| Compound | Space group | Method | Result |
|---|---|---|---|
| RuCl2F | Immm, no. 71 | r2SCAN+rVV10 | layer net moment 1 μB per formula unit; layer thickness between outermost nuclei 3.18 Å; layer spacing in the crystal 5.47 Å; shortest contact between layers 3.52 Å |
| C16H20CoMo6N6O22 | P-1, no. 2 | r2SCAN+rVV10 | layer net moment 3 μB per formula unit; layer thickness between outermost nuclei 11.68 Å; layer spacing in the crystal 9.41 Å; shortest contact between layers 1.96 Å |
| V2NbSe6 | C2/m, no. 12 | r2SCAN+rVV10 | layer net moment 3.02 μB per formula unit; layer thickness between outermost nuclei 3.17 Å; layer strain when freed 0.0 %; layer spacing in the crystal 6.33 Å; shortest contact between layers 3.68 Å |
| CoW2Cl10 | Cc | r2SCAN+U+rVV10 | layer net moment 1 μB per formula unit; layer thickness between outermost nuclei 2.90 Å; layer spacing in the crystal 5.76 Å; shortest contact between layers 3.51 Å |